Simulation summary

According to r2SCAN+rVV10 with HSE06 band edges, I4/mmm VNi3(101) on Pbca PdSe2(001) (remark: this method failed a lab check: a barrier's change between two metals on one substrate) has a Φ_Bp of 0.37 eV.
According to r2SCAN+rVV10, P42/nmc HfO2(101) grown on I41/amd CaCrO4(100) has a work of separation of 1.09 J/m², a d_min (film–substrate) of 2.12 Å and an interfacial dipole of -0.02 eV.
At the r2SCAN+rVV10 with HSE06 band edges level, an I4/mmm Ba3In2O6(001)/P42/mnm GeO2(100) junction shows a band offset VBM(Ba3In2O6) − VBM(GeO2) of 0.48 eV and a band offset CBM(Ba3In2O6) − CBM(GeO2) of -1.15 eV.
At the r2SCAN+rVV10 level, P21/m Pt6Si5(001) grown on Pm-3m PdCu3(100) shows a work of separation of 3.54 J/m², a d_min (film–substrate) of 2.28 Å and a contact potential across the interface of 0.04 eV.
At the r2SCAN with HSE06 band edges level, the Ti3Ga/4H-SiC(000-1) interface (remark: this method failed its lab check) shows a Φ_Bn of 0.67 eV and a Φ_Bp of 2.47 eV.
At the HSE06 level, an I-42d CuGaSe2(110)/F-43m GaP(110) junction shows a band offset VBM(CuGaSe2) − VBM(GaP) of 0.19 eV.
According to r2SCAN, the NbGe2/InAlAs2(001) interface has an energy per unit interface area of 1.17 J/m².
At the r2SCAN+rVV10 level, Fm-3m HoAs(100) grown on P63/mmc Hf(0001) shows a work of separation of 2.24 J/m², a d_min (film–substrate) of 2.72 Å and a contact potential across the interface of -0.62 eV.
At the r2SCAN+rVV10 with HSE06 band edges level, Pd(111) on Sn-ended CaSnO3(010) (orthorhombic perovskite structure) shows a Φ_Bn of 1.93 eV.
At the r2SCAN+rVV10 level, P63/mmc Cd(10-11) grown on Pbam PbZrO3(001) (remark: this method failed a lab check: work of separation) shows a work of separation of 0.69 J/m².
According to r2SCAN+rVV10 with HSE06 band edges, Pnma BaI2(100) contacted by Pm-3m Fe4N(100) (remark: this method failed a lab check: a barrier's change between two metals on one substrate) has a Φ_Bn of 1.12 eV and a Φ_Bp of 2.78 eV.
According to r2SCAN+rVV10, Fm-3m Th(111) grown on Fm-3m DyH2(111) has a work of separation of 1.91 J/m², a d_min (film–substrate) of 2.39 Å and a contact potential across the interface of 0.64 eV.
At the r2SCAN level, Sr5Ge3 on Ge(001) shows an energy per unit interface area of 0.03 J/m².
According to r2SCAN+rVV10, P42/mnm CoGa3(111) grown on P-3m1 SrMg2As2(0001) has a d_min (film–substrate) of 2.55 Å and an interfacial dipole of 1.57 eV.
According to r2SCAN+rVV10, P-4m2 InGaAs2(112) [zincblende (110)] grown on I4mm BaSrTi2O6(100) [perovskite (110)] has a work of separation of 1.02 J/m², a d_min (film–substrate) of 1.95 Å and an interfacial dipole of 1.03 eV.
According to r2SCAN with HSE06 band edges, the PdSn4/SiGe(001) interface (remark: this method failed its lab check) has a Φ_Bn of 0.83 eV and a Φ_Bp of 0.20 eV.